hexagonal Ni2AsBr in No. 187, at a pressure of 10 GPa; PBEsol; atomic volume: 14.4 Å³ per atom